At the r²SCAN level, SrTiIrO6 in P312 shows an average spin moment m_s per Ir site including the moments it induces of 2.86 μ_B.